Computed values

HSE06 run on La₂PtAs₂ in #194 finished: calculated E_g = 0.0 eV
HSE06 run on Li₂MgHfS₄ in #119 finished: calculated E_g = 1.8 eV
r2SCAN+rVV10 run on ordered Cs₀.₂₅Rb₀.₇₅Cl in #221 finished: calculated E_g = 5.3 eV
HSE06 run on Rb₂BaU₂O₇ in #139 finished: calculated E_g = 3.8 eV
GW (G0W0@r2SCAN) run on normal spinel manganese gallate finished: calculated E_g = 3.5 eV
HSE06 run on Ag5MnSe5 in C2/m finished: calculated E_g = 0.0 eV
HSE06 run on double perovskite Ba₂MnReO₆ finished: calculated E_g = 0.9 eV
HSE06 run on C₄HCl₂NO₂ in #14 finished: calculated E_g = 3.2 eV